Crystal; Symmetry; System; Theory; Remark; Midgap formation energy [eV]
Bi2OS2; P4/nmm; O on S's site, site 2c at 0.25 0.25 0.81, in the growth that favours it most; r²SCAN+rVV10 with HSE06 band edges; -; 0.70
SrSc2O4 (strontium scandate); Pnma; Sc self-interstitial, in the growth that favours it most; r²SCAN with HSE06 band edges; -; 1.15
Ba2MgMoO6; Fm-3m; La incorporated on the Ba sublattice, in the growth that favours it most; r²SCAN with HSE06 band edges; further charges may be stable; -1.14
orthorhombic-I ZrO2; Pbca; Ta on Zr's site, in the growth that favours it most; r²SCAN with HSE06 band edges; -; -1.27
perovskite KMgF3; Pm-3m; interstitial F, in the growth that favours it most; r²SCAN with HSE06 band edges; -; 0.76
BaTe2F10; C2/c; La incorporated on the Ba sublattice, in the growth that favours it most; r²SCAN+rVV10 with HSE06 band edges; -; 0.98
Ti3GeO8; C222; Nb incorporated on the Ti sublattice, site 4k at 0.25 0.25 0.75, in the growth that favours it most; r²SCAN with HSE06 band edges; further charges may be stable; -1.16
Ag2CdO4; I41/a; Eu incorporated on the Cd sublattice, in equilibrium with the phases into which the crystal would decompose; r²SCAN with HSE06 band edges; further charges may be stable; -0.72
Ba3MgNb2O9 (barium magnesium niobate); P-3m1; O-site vacancy, site 6i at 0.17 0.83 0.67, in the growth that favours it most; r²SCAN with HSE06 band edges; further charges may be stable; -2.08
rutile hafnium oxide; P42/mnm; Nb incorporated on the Hf sublattice, in the growth that favours it most; r²SCAN with HSE06 band edges; -; -0.50
orthorhombic La2TiO5; -; Mn incorporated on the Ti sublattice, in the growth that favours it most; r²SCAN with HSE06 band edges; further charges may be stable; 0.59
BaSrO2; R-3m; Fe incorporated on the Sr sublattice, in the growth that favours it most; r²SCAN with HSE06 band edges; -; 1.10